Compound  Symmetry  Method  Formation energy [eV per atom]
Pd2AsTe  No. 14  r2SCAN  -0.34